When solid Nb(C8H5F3NO)(OiPr)4 (C8H5F3NO has SMILES [O-]C(=Cc1ccccn1)C(F)(F)F) (molecular solid, space group: P21/c, formula units per primitive cell: 4) is calculated with r2SCAN-D4//rev-vdW-DF2 (remark: the same calculation in rev-vdW-DF2 missed its lab check on differences between like compounds), the ΔE_sub (static, no vibrations) is 124.0 kJ/mol, the ΔH_sub(298 K) estimated as ΔE_static − 2RT is 119.0 kJ/mol and the D4 London dispersion contribution to the sublimation energy (no vibrations) is 82.4 kJ/mol.

We ran r2SCAN+rVV10//rev-vdW-DF2 on solid Ca(diglyme)(C2H12B2N)2 (C2H12B2N has SMILES [BH3-][N+]([BH3-])(C)C) (Pnma molecular crystal, 4 f.u. per primitive cell) (remark: the same calculation in rev-vdW-DF2 missed its lab check on differences between like compounds) and found that its ΔE_sub (static, no vibrations) is 145.5 kJ/mol and its ΔH_sub(298 K) estimated as ΔE_static − 2RT is 140.5 kJ/mol.